DFT results

formula, symmetry, system, method, remark, E_vac − E_CBM [eV]
K4CdBi2, R-3m, "(11-20) surface, 6.1 Å film", N12-SX, -, 1.5
Rb4IrO4, I4/m, "(100) surface, 8.2 Å film", HISS, not the ground state, 1.0
Sb₂O₃, Pccn, "(001) surface plane, 8.1 Å film", r2SCAN, -, 3.4
MgCuP, P6₃mc, "(112̄0) surface plane, 7.9 Å film", PBEsol, -, 3.3
Sr₂CdO₃, P3̄m1, "(101̄0) surface plane, 9.2 Å film", r²SCAN+rVV10, -, 2.3
CoSBr, C2/m, "sheet, 2 layers", r²SCAN+rVV10, -, 4.9
TiGeN₂O, Cc, "(010) surface plane, 6.0 Å film", HSE06, -, 3.0
cubic Rb3Bi, Fm-3m, "(110) surface, 6.3 Å film", r2SCAN, -, 1.9
Cs₂GeCl₄Br₂, I4/mmm, "(101) surface plane, 11.9 Å film", SCAN, -, 4.4
Sr₂PbSnO₆, P2₁/c, "(010) surface plane, 11.8 Å film", HSE06, -, 4.9
Li₃AlGa₂O₆, Cm, "(010) surface plane, 9.2 Å film", r²SCAN+D3(BJ), -, 3.7
Li2HfBr6, P-31m, "sheet, 1 layer", r²SCAN+D3(BJ), -, 3.8
ordered Mg₀.₂₅Cd₀.₇₅Te, Cm, "(010) surface plane, 9.2 Å film", PBEsol, -, 3.7
BeCd₂ZnS₄, R3m, "(112̄0) surface plane, 9.6 Å film", PBEsol, -, 4.0
Fr₂AgAuCl₆, I4/mmm, "(100) surface plane, 7.2 Å film", PBEsol, -, 5.0
Pd₂Se₃, -, "neutral Pd-on-Se antisite (3-fold site) in a sheet, 20-atom cell", PBEsol, doubtful, 4.6